First-principles data

As-on-Si substitution with 5 Ti and 2 Si neighbours in the film of the a-Ti0.50Si0.50-on-Si contact (site 11, sample 6)
functional: a tunnelling model on HSE06 + SOC
log10 of the contact resistivity in Ω cm²: -9.19

In-for-Si substitution at plane 3, site 1 (4-fold coordinated by Si) in a-Ti0.33Si0.67-on-Si contact sample 2
functional: a tunnelling model on HSE06 + SOC
log10 of the contact resistivity in Ω cm²: -9.14

silicon contacted by amorphous Ti0.50Si0.50 (wide sample 9) with the Si atom at site 5 of plane 1 (first neighbours: 2 Ti, 3 Si) replaced by Ga
functional: a tunnelling model on HSE06 + SOC
log10 of the contact resistivity in Ω cm²: -8.62

P for Si in plane 2 (site 3, with 1 Ti, 2 Ge and 2 Si as neighbours) at a contact of amorphous Ti0.62(Si,Ge)0.38 on Si0.5Ge0.5, sample 2
functional: a tunnelling model on HSE06 + SOC
log10 of the contact resistivity in Ω cm²: -8.96

As_Ge substitutional defect with 3 Ti, 2 Ge and 1 Si neighbours in the a-Ti0.33(Si,Ge)0.67 contact layer on Si0.5Ge0.5 (site 5 of sample 4)
functional: a tunnelling model on HSE06 + SOC
log10 of the contact resistivity in Ω cm²: -9.03

silicon contacted by amorphous Ti0.50Si0.50 (wide sample 4) with the Si atom at site 6 of plane 1 (first neighbours: 4 Ti, 3 Si) replaced by P
functional: a tunnelling model on r2SCAN (VASP, relaxed)
log10 of the contact resistivity in Ω cm²: -9.33